| formula | space group | system | method | remark | result |
|---|---|---|---|---|---|
| In₂AlSi₃C₃N₃ | P31m | - | PBE0 | - | calculated bandgap energy 4.14 eV |
| hexagonal GeSb₄Te₇ | P3̄m1 | lutetium replacing antimony (site 1 of 2), 1/12 substitution | r2SCAN+rVV10 | doubtful | substitutional energy -3.29 eV |